r²SCAN+rVV10 run on ZrSe3 [P21/m], Fe substituting for Zr, 1 in 8 finished: substitution energy = 5.00 eV
PET-OMat-S+D3(BJ) (machine-learned potential) run on Hf2ZrS4Se2 [P1, No. 1], antimony at the zirconium position, site fraction 1/4 finished: substitution energy = 4.21 eV
TM run on In3Se4 [R-3m], Be substituting for In (3-fold site), 1 in 12 (remark: doubtful: it includes the strain energy of another functional's geometry) finished: substitution energy = -0.04 eV
PBEsol run on Cd5ZnS5Te [P3m1, No. 156], gallium at the cadmium position (site 1 of 5), site fraction 1/20 finished: substitution energy = 0.78 eV
MACE-MPA-0 (machine-learned potential) run on Ca5Ge3O11 [P-1, No. 2], tin at the germanium position (site 2 of 3), site fraction 1/6 finished: substitution energy = 1.49 eV
r2SCAN run on LaRu2Ga2 [I4/mmm, No. 139], platinum at the ruthenium position, site fraction 1/10 finished: substitution energy = -1.92 eV
HSE06 run on RuAl2 [I4/mmm], Pd substituting for Al, 1 in 18 (remark: doubtful: it includes the strain energy of another functional's geometry) finished: substitution energy = 1.00 eV
r²SCAN+D3(BJ) run on MgSn3Zn4O8 [Pm], F substituting for O (site 8 of 8), 1 in 16 finished: substitution energy = 0.36 eV